Cs2Al2As2S [C2/m, monoclinic], pressurized to 4 GPa by HSE → volume 26.6 Å³ per atom
chalcopyrite CdSnAs2 [I-42d], +2% uniaxial strain along [110] by DFT-LDA (remark: without LO-TO splitting) → top optical phonon 225 cm⁻¹
SnPbGe3Si3 [Pm, monoclinic], (001) plane strained biaxially by +1.6%, remaining dimensions unchanged by PBEsol0 → calculated smallest direct gap 0.825 eV, energy relative to the unstrained cell 7.982 meV/atom, mean in-plane stress, positive in tension 3.096 GPa
In2AlGaTe4 [C2] by GGA-PBEsol → shear modulus (Hill average) 7.21 GPa, Young's modulus (Hill average) 16.86 GPa, Poisson's ratio (Hill average) 0.169, longitudinal speed of sound in a polycrystal 1.831 km/s, transverse speed of sound in a polycrystal 1.156 km/s, elastic Debye temperature 119.0 K
In3Ga2AlAs6 [Pmm2, orthorhombic] by GGA-PBEsol (remark: doubtful: the gap is so narrow that the bands may be crossed or inverted) → calculated smallest direct gap 0.104 eV
Ag5H4F [R-3m, rhombohedral] by HSE → density 8.229 g/cm³, mean distance to the nearest neighbour 2.144 Å, lattice constant a 3.170 Å, lattice constant c 39.13 Å, mean distance from the Ag site to its 6 nearest neighbours 2.262 Å
Nb5Cr [Cmmm] by GGA-PBEsol (remark: without LO-TO splitting) → top optical phonon 247 cm⁻¹
ordered In0.2Ga0.8As [I-4m2, tetragonal], lattice parameters set to InGa4P5 values by r²SCAN → mean distance to the nearest neighbour 2.385 Å, mean distance from the As site to its 4 nearest neighbours 2.401 Å
ZrPtCu2 [P4/mmm] by BLYP → energy of formation -0.35 eV per atom
MgCdZnO3 [R3m, rhombohedral] by evGW0@PBEsol → calculated smallest direct gap 1.870 eV
Sr2Ag8ZnHg [P-6m2, hexagonal] by HSE → density of states within about 0.4 eV of the Fermi level 0.323 states/eV per atom, shear modulus (Hill average) 23.76 GPa, Young's modulus (Hill average) 62.69 GPa, elastic constant C11 86.04 GPa, elastic constant C12 37.04 GPa, elastic constant C13 43.78 GPa
Rh2CuGa [Fm-3m, cubic] by LDA+SOC (remark: without LO-TO splitting) → top optical phonon 243 cm⁻¹
alpha-oxygen, pressurized to 4.5 GPa by rVV10 → largest spin moment on one atom 0.646 μB
GaB4As5 [Cm, monoclinic] by AM05 (remark: doubtful: it includes the strain energy of another functional's geometry) → energy of formation 0.01 eV per atom
Si3CGe2 [I-4m2, tetragonal] by optPBE-vdW → density of states within about 0.2 eV of the Fermi level 0.052 states/eV per atom
Cu4Cd2SiGeS8 [Pm, monoclinic] by GGA-PBEsol (remark: without LO-TO splitting) → top optical phonon 496 cm⁻¹
ordered Cd0.5Hg0.5S [R3m, rhombohedral], pressurized to 4.5 GPa by PET-OMat-S (machine-learned potential) → lowest optical phonon at the zone centre (negative if imaginary) 21.15 cm⁻¹
Cu2ZnGeTe4 [I-42m], -0.75% uniaxial strain along [100] by HISS → volume 27.1 Å³ per atom
LaAlSeS [Pm, monoclinic] by TPSS (remark: doubtful: the cell and its end members may not have kept one structure) → energy of mixing from LaAlSe2 and LaAlS2 in the P21/m structure 16.21 meV/atom
OsBi2 [Pnnm, orthorhombic] by GGA-PBEsol → lowest optical phonon at the zone centre (negative if imaginary) 64.37 cm⁻¹
Ti3Ta2NbC6 [P-3m1, trigonal] by r²SCAN → lattice constant a 3.116 Å, lattice constant c 15.22 Å, density 8.698 g/cm³, mean distance to the nearest neighbour 2.194 Å
Li2In [Cmcm, orthorhombic] by DFT-LDA → density of states within about 0.2 eV of the Fermi level 0.261 states/eV per atom
MgYCu2 [P63/mmc, hexagonal] by HISS → calculated band gap 0.00 eV
In4SnO8 [C2/m], -0.8% uniaxial strain along [001] by MACE-MPA-0 (machine-learned potential) → volume 15.0 Å³ per atom
FrInO2 [I-42d] by GGA-PBEsol (remark: without LO-TO splitting) → top optical phonon 657 cm⁻¹
Cu2InGaO4 [P2/m, monoclinic] by GGA-PBEsol → lowest optical phonon at the zone centre (negative if imaginary) 49.13 cm⁻¹
LaZrN2 [R-3m, rhombohedral] by optB86b-vdW → calculated band gap 0.00 eV
MnCo4Al2In [Pmmm] by DFT-LDA → density of states within about 0.2 eV of the Fermi level 0.572 states/eV per atom, spin polarisation near the Fermi level 46.27 %, largest spin moment on one atom 3.006 μB
Al3BAs4 [Amm2, orthorhombic] by SevenNet-0 (machine-learned potential) → volume 21.1 Å³ per atom
ZrFeRhGa [F-43m, cubic], pressurized to 6 GPa by r²SCAN → volume 14.1 Å³ per atom
PbVO2H [P4/mmm] by AM05 (remark: not the ground state) → net moment 0.18 μB per atom
ordered Sn0.25Ge1.75C [P3m1, trigonal], +0.5% uniaxial deformation along [11-20] by HSE → volume 15.9 Å³ per atom